Formula & Space group & Case & Functional & Remark & Enthalpy of formation [eV atom⁻¹] \\
\hline
TaAg & P4/nmm & - & PET-OMAD-S (machine-learned potential) & - & 0.24 \\
PdCuInBi & P3m1 & - & r²SCAN & - & -0.17 \\
AlBi2O6Sc & R3m & periodic 1/1 multilayer & r²SCAN & doubtful: it includes the strain energy of another functional's geometry & -2.44 \\
K2SeBr3Cl3 & R3m & 1 + 1 superlattice & MACE-MPA-0 (machine-learned potential) & - & -1.14 \\
Li2CuAgF4 & P-6m2 & 1 + 1 superlattice & r²SCAN & doubtful: it includes the strain energy of another functional's geometry & -2.08 \\
CoNiAsP & P3m1 & 1 + 1 superlattice & SevenNet-0 (machine-learned potential) & - & -0.42 \\
Ge2TiZr & Pmn21 & - & PBE & - & -0.69 \\
cubic antiperovskite GeOSr3 & Pm-3m & - & r²SCAN & - & -1.58 \\